HSE06 on r2SCAN geometries predicts that an O atom (bonded to 1 In, 1 Ga and 1 Zn at 1.80 to 2.02 Å) in amorphous InGaZnO4 of low density (4.75 g/cm³) (defect-free, quenched sample 5) (remark: such values missed their lab check; a learned potential made the glass) has an oxygen-17 quadrupolar coupling C_Q of 4.70 MHz.
HSE06-D3(BJ)//r2SCAN+rVV10 with a ωB97M-V cluster correction gives the reaction O-H* + TiBr4 → O-TiBr3* + HBr (first ligand exchange) on α-cristobalite SiO2(101) at a hydroxyl coverage of 4.9 nm⁻² (one OH per silanol Si) (simulation cell of area 1.63 nm²) (remark: r2SCAN+rVV10 missed its lab check on barriers) an energy barrier relative to the adsorbed reactants of 0.75 eV, a transition-state energy relative to the separated reactants of -0.08 eV, a backward activation energy from the adsorbed product complex of 0.83 eV and an overall barrier Eb (biggest climb from any state to a downstream state, up to and including desorption) of 0.75 eV.